Calculated properties

- CaFe4O6 [Cmcm, no. 63]: r²SCAN+rVV10 net moment 0.00 μB/atom
- CrSnAsO6 [P-31c, no. 163]: r²SCAN+U net moment 0.00 μB/atom
- Yb2Zn17 [R-3m, no. 166]: r²SCAN net moment 0.00 μB/atom
- Zr4BN [Cmmm]: r²SCAN net moment 0.00 μB/atom
- SrFe2OS2 [Pmmn]: r²SCAN net moment 0.00 μB/atom
- Y4Ni13C4 [Cmmm]: r²SCAN (remark: the magnetic order is undecided) net moment 0.03 μB/atom
- GdCuS2 [P21/c, no. 14]: r²SCAN (remark: the magnetic order is undecided) net moment 0.00 μB/atom
- Sr2Ni [C2/m]: r²SCAN (remark: the magnetic order is undecided) net moment 0.09 μB/atom
- Y2Ni12P7 [P-6, no. 174]: r²SCAN net moment 0.00 μB/atom
- Dy3GaS6 [Cmc21, no. 36]: r²SCAN (remark: 4f moments left out) net moment 0.00 μB/atom
- AgTeO3 [P21/m, no. 11]: r²SCANh net moment 0.00 μB/atom
- Sc3GaS [Cmcm, no. 63]: r²SCAN (remark: the magnetic order is undecided) net moment 0.05 μB/atom
- Ca3ZnO4 [P4/mmm, no. 123]: r²SCAN net moment 0.00 μB/atom
- CaCu2O2 [Pnma, no. 62]: r²SCAN net moment 0.00 μB/atom
- bixbyite Lu2O3: HSE net moment 0.00 μB/atom
- AuCrSe2 [R-3m, no. 166]: r²SCAN net moment 0.00 μB/atom
- InSbTe3 [P2/m, no. 10]: r²SCAN+rVV10 net moment 0.00 μB/atom
- CoTe6O13 [R-3]: r²SCAN+U net moment 0.00 μB/atom
- Ba6Ti7Ta9O42 [P3, no. 143]: r²SCAN net moment 0.00 μB/atom
- double perovskite Sr2AlSbO6: HSE net moment 0.00 μB/atom
- CuIn5Se4S4 [C2, no. 5]: HSE net moment 0.00 μB/atom
- Cd5OS4 [I-4m2]: r²SCAN+rVV10 net moment 0.00 μB/atom
- ZnAlSbTe [R3m, no. 160]: HSE06+D3 net moment 0.00 μB/atom
- Nd2O2(CO3) [Cmcm]: HSE (remark: 4f moments left out) net moment 0.00 μB/atom